hexagonal lanthanum oxide, nearest-neighbor Y_La–Y_La pair, in its lowest form at each charge by HSE (remark: not checked against measurements) → P_min (q = 0), lowest principal value of the elastic dipole tensor Pij (P > 0 for expansion) -12.5 eV, middle principal value of the elastic dipole tensor Pij at q = 0 (positive = expands the crystal) -12.4 eV, highest principal component of the elastic dipole tensor, P_max (charge state 0, positive for expansion of the host) -8.6 eV
the reaction SiH3N(CH3)2* → SiH2N(CH3)2* + H* on Ni/Si-terminated NiSi(111) precovered with 0.6 iPr-dad per nm², 1.54 nm² cell, iPr-dad: 1,4-diisopropyl-1,4-diazabutadiene by optB88-vdW//rev-vdW-DF2 (remark: the same calculation in rev-vdW-DF2 missed its lab check on clean surfaces' barriers) → ETS relative to the gas-phase reactant -1.12 eV
amorphous indium gallium zinc oxide with an atomic ratio of In:Ga:Zn = 1:4:1, O atom (bonded to 1 Ga and 2 Zn; 2.83 Å from the defect) at interstitial H (charge -1; as a hydroxyl; nearest metals Zn at 2.4 Å, Ga at 2.5 Å, Zn at 2.6 Å, Ga at 2.6 Å and In at 3.1 Å) by r²SCAN (remark: such values missed their lab check; a learned potential made the glass; metals trap two of the electrons, and in HSE06 such forms are almost never as stable as charge +1; includes a lasting rearrangement of the glass; the sign means little, as η is near 1) → oxygen-17 quadrupolar coupling C_Q -4.80 MHz, asymmetry parameter of the nuclear quadrupole interaction 0.99
Ga replacing As near the interface between an Al2O3 overlayer and cation-terminated In0.5Ga0.5As(001), 2.6 Å into the In0.5Ga0.5As from interface 1, the upper cation-terminated (001) face of In0.5Ga0.5As against Al2O3, at a site bonded to 2 Ga + 2 In by r²SCAN (remark: one site in one model; one charge is only metastable; includes a wider rearrangement of the stack; not converged with the cell's size; the same calculation in HSE06 missed its lab check) → thermodynamic charge-state transition energy (0/-1) from the valence band top of In0.5Ga0.5As 0.85 eV, thermodynamic charge-state transition energy (0/-2) from the valence band top of In0.5Ga0.5As 0.79 eV
bixbyite yttrium oxide, nearest-neighbor F_O–Hf_Y pair, charge -2, spin 1, on the Y site with 6 O at a mean 2.28 Å, about C1 symmetry, nucleus: Y with 6 O at 2.24 to 2.39 Å, 3.79 Å from the atom with the most spin by HSE → Voronoi atomic spin population ρ 0.137 electrons, local s-channel spin population (PAW-sphere projection) 0.005 electrons, Np↑ − Np↓ in the atom's PAW sphere 0.022 electrons, d-projected spin magnetization within the atom's PAW sphere 0.062 electrons, atomic f spin population ρf (PAW sphere) 0.005 electrons
barium zirconate (space group Pm-3m, #221), cubic perovskite structure, in tension along [100], other stresses relaxed by GGA-PBEsol (remark: past the first instability in r2SCAN) → tensile stress (true) at 5% extension 11.3 GPa, tensile stress (true) at 7.5% extension 14.9 GPa, tensile stress (true) at 10% extension 17.6 GPa, tensile stress (true) at 12.5% extension 19.5 GPa, tensile stress (true) at 15% extension 20.8 GPa, tensile stress (true) at 17.5% extension 21.5 GPa
zinc-blende gallium arsenide (space group F-43m, #216), Rh_Ga, in its lowest form at each charge by HSE (remark: the spin is unsure) → ε(0/+1) − Ev 0.36 eV, d(ET − EV)/dp, +1/0 level 0 meV/GPa, d[EC − ε(+1/0)]/dP 117 meV/GPa
tantalum disilicide (space group P6222, #180), vacancy-mediated Cr diffusion, on Ta's site, paired with a vacancy of Ta by RPBE on r2SCAN geometries (remark: not checked against measurements) → vacancy–solute binding energy, positive for attraction 0.21 eV
α-quartz SiO2(0001) with 9.7 geminal OH groups per nm², etch step (*O)2Si(OH)2 + HCl(g) + H2O(g) → (*O)2SiCl(OH) + H2O(g) + H2O(g) (HCl replacing OH, with H2O as the proton's relay), 1.44 nm² cell by RPBE//r2SCAN+rVV10 (remark: not checked against measurements; a proton is already shared or passed in the adsorbed state) → total co-adsorption energy of the two molecules in the initial state, negative for binding -0.20 eV
Al(N(CH3)3) adsorbed on Al-terminated D023-ZrAl3(110) by rev-vdW-DF2 (remark: this method missed its lab check) → reaction energy to form it from solid aluminum and gaseous CH4, NH3 and H2 1.83 eV
thermal atomic layer deposition of W on W(110) using WCl6, O2 and NH3, pulsed in that order, doses: 10 Pa for 2 s then 100 Pa for 10 s then 100 Pa for 10 s, with 5 s purges by a mean-field microkinetic model on RPBE//rev-vdW-DF2 (worse than guessing on published processes) (remark: this model missed its lab check; saturation is unsure, as dense layers rebuild the surface; no growth of W, with solid WO3 favoured; that may be false, as this functional puts deposition too far uphill) → net number of W atoms deposited per unit area per cycle at 100 °C 0.00 atoms/nm², net number of W atoms deposited per unit area per cycle at 200 °C 0.00 atoms/nm², net number of W atoms deposited per unit area per cycle at 300 °C 0.00 atoms/nm²
Ni(Me-amd)2 adsorbed on Al-terminated NiAl(100), Me-amd: N,N'-dimethylacetamidinate by RPBE//rev-vdW-DF2 (remark: the same calculation in rev-vdW-DF2 missed its lab check on binding energies; some starts fell apart, so it may be short-lived) → adsorption free energy in the harmonic approximation at 200 °C and 10 Pa -1.75 eV, adsorption free energy in the harmonic approximation at 300 °C and 10 Pa -1.36 eV, adsorption free energy in the harmonic approximation at 400 °C and 10 Pa -0.97 eV
CoSi (space group P213), Br trapped at a vacancy of Co, Br next to 7 Si and 6 Co by r²SCAN → Br Bader charge -0.77 e, V_Bader(Br) 15.9 Å^3
ferroelectric lithium niobate, vanadium replacing Nb by HSE (remark: this charge state isn't settled) → r_min(V–O), charge state q = -4 2.07 Å, Δr(V) from the lattice site, q = -4 0.17 Å
amorphous SiOCN network in which 11% of the atoms are hydrogen (simulation cell Si40O40N18C10H14), reaction Si-N + H2S → Si-SH + H-N of one molecule with one Si-N bond, at one 1.74 Å bond picked as typical, with the attacked Si bonded to 2 O and 2 N, and the leaving N to 3 Si at angles of 107° and 124° to the bond, in the product by r2SCAN+rVV10 (remark: the glass is a bond-switching model) → Si(attacked)–N(leaving) distance 2.76 Å, Si(attacked)–S(molecule) distance 2.18 Å, d(S_molecule–H_transferred) 2.22 Å, interatomic distance between the departing N and the migrating H 1.02 Å
short-circuited TaN(111)/Pca2_1-Hf0.5Zr0.5O2(001)/TaN(111) heterostructure with each electrode terminated by its Ta plane, 8 cation planes thick, ordered alloy, rock-salt TaN strained to fit the film, abrupt single-domain model, polarization counted from cubic fluorite, with 1/2 N added for each outermost cation at its top interface, polarized toward the top interface, planes counted from the interface that the polarization points away from by r2SCAN+rVV10 (remark: not checked against measurements; an electrode reconstructed; the film became distorted at an interface) → average cation Bader charge in cation layer 7 2.46 e, average cation Bader charge in cation layer 8 2.34 e